According to r2SCAN meta-GGA, V2AlC MAX phase in P63/mmc has a density of states within about 0.4 eV of the Fermi level of 0.536 states/eV per atom.
At the HSE06 hybrid DFT level, Ba4Ni in Fdd2 shows a density of states within about 0.4 eV of the Fermi level of 0.765 states/eV per atom.
At the DFT (PBEsol) level, the Ni_{Co} defect in tetragonal MnCoGa2 in P4/mmm (1-in-8 replacement) shows a density of states within about 0.4 eV of the Fermi level of 0.520 states/eV per atom, a spin polarisation near the Fermi level of -17.47 %, a net spin moment of the cell of 18.27 μB and a largest spin moment on one atom of 2.425 μB.
At the DFT (PBEsol) level, the V_{Mg}^{0} defect (next to 6 Ga and 6 Mg) in rhombohedral Mg2Ga in R32 (24 atoms/cell) shows a density of states within about 0.4 eV of the Fermi level of 0.408 states/eV per atom.